DFT results

Task: estimate the r²SCAN result for MnPt5Ga (space group P4/mmm).
Answer: electric field gradient Vzz at Mn -0.52 ×10²¹ V/m², quadrupole asymmetry parameter for manganese 0.00, magnitude of the Mn quadrupole coupling constant 4.16 MHz, max. NQR freq. (Mn) 1.25 MHz, electric field gradient Vzz at Ga -1.07 ×10²¹ V/m² and quadrupole asymmetry parameter for gallium 0.00